The (001) surface of GeSi2 (C2/m) (4.5 Å film, hydrogen-capped) was studied in PBE, where its ionization energy equals 5.05 eV.